Simulation summary

With a search for surface states (r2SCAN), we obtain for Ag2HgSnSe2S2 (C2) (remark: a narrow gap among heavy atoms, without spin-orbit coupling) a calculated extent of unoccupied surface states into the band gap of 0.00 eV, a calculated extension of filled surface states into the gap from the valence band edge of 0.00 eV and a calculated energy range of the band gap covered by surface states of 0.00 eV. Calculations on HoPO4 (I41/amd) with HSE06 (remark: 4f levels left out) yield a calculated smallest valence-to-conduction band separation at the same k-point of 8.05 eV and a calculated electronic band gap E$_{g}$ with SOC included of 8.03 eV. In the lab, SnO (P4/nmm) shows a cohesive energy of 837.1 kJ/mol, or 4.338 eV per atom (atomisation enthalpy at 298 K). In the lab, SnO (tP4, P4/nmm) shows a density of 6.45 g/cm³. With r2SCAN, we obtain for α-SnO (ISPIN = 1) a volumetric mass density of 6.25 g/cm^3 and a cohesive energy per atom of 4.41 eV per atom. With r2SCAN+rVV10, we obtain for FePdSb$_{6}$ (Pn-3) an atomic volume of 24 Å³ per atom.